Simulation summary

Task: estimate the MACE-MPA-0 (machine-learned potential) result for NpSi2 [C2/c] (+1.5% biaxial strain in the (001) plane).
Answer: strain energy E<sub>s</sub> 4.187 meV per atom and average in-plane stress (tensile positive) 2.376 GPa

Task: estimate the SG4 result for caesium uranate [Cmmm] (uniaxial strain ∥ [100]: +3%, transverse dimensions constant).
Answer: strain energy E<sub>s</sub> 2.114 meV per atom and uniaxial tensile stress (negative in compression) 1.032 GPa

Q: What does r²SCAN+D3(BJ) give for BiZnPTe [R-3m] ((0001)-plane biaxial strain: -1%)?
A: The strain energy E<sub>s</sub> is 1.935 meV per atom and the average in-plane stress (tensile positive) is -1.181 GPa.

Task: estimate the SevenNet-0 (machine-learned potential) result for a sheet of CdSn5O6 (-1.6% biaxial strain in its plane).
Answer: strain energy E<sub>s</sub> 3.689 meV per atom and mean in-plane stress (σ<sub>xx</sub> + σ<sub>yy</sub>)/2 (negative in compression) -0.968 N/m

Q: What does GGA-PBEsol give for Ba2UZnO6 [Fm-3m] (+1.5% biaxial strain in the (001) plane)?
A: The strain energy E<sub>s</sub> is 3.156 meV per atom and the average in-plane stress (tensile positive) is 2.222 GPa.

Q: What does PET-MAD-S 1.6 (machine-learned potential) give for BaNiO3 [P63mc] (+2.25% biaxial strain in the (0001) plane) (remark: doubtful)?
A: The strain energy E<sub>s</sub> is 8.665 meV per atom and the average in-plane stress (tensile positive) is 4.422 GPa.

Q: What does PET-OMat-S (machine-learned potential) give for YAlGeO<sub>5</sub> [Pbam] ((010)-plane biaxial strain: +4.5%)?
A: The strain energy E<sub>s</sub> is 37.41 meV per atom and the average in-plane stress (tensile positive) is 11.04 GPa.

Q: What does LDA give for magnesium boronitride [P4/mmm] ((100)-plane biaxial strain: +1.5%, cell clamped out of plane)?
A: The strain energy E<sub>s</sub> is 4.743 meV per atom and the average in-plane stress (tensile positive) is 4.897 GPa.

Q: What does r²SCAN give for Zr<sub>3</sub>TiSe<sub>8</sub> [Cmmm] (uniaxial strain ∥ [010]: +3%, transverse dimensions constant)?
A: The strain energy E<sub>s</sub> is 9.923 meV per atom and the uniaxial tensile stress (negative in compression) is 4.000 GPa.

Q: What does PET-OMat-S (machine-learned potential) give for Cd<sub>2</sub>HfTiO<sub>6</sub> [R3] (+1.5% axial strain in the [0001] direction)?
A: The strain energy E<sub>s</sub> is 1.283 meV per atom and the uniaxial tensile stress (negative in compression) is 2.104 GPa.

Q: What does GGA-PBEsol give for SnGe4S3Te2 [R3m] (+2.4% biaxial strain in the (0001) plane)?
A: The strain energy E<sub>s</sub> is 7.763 meV per atom and the average in-plane stress (tensile positive) is 2.293 GPa.

Q: What does GGA-PBEsol give for matlockite-type CaFCl ((001)-plane biaxial strain: +2.4%, cell clamped out of plane)?
A: The strain energy E<sub>s</sub> is 8.000 meV per atom and the average in-plane stress (tensile positive) is 3.019 GPa.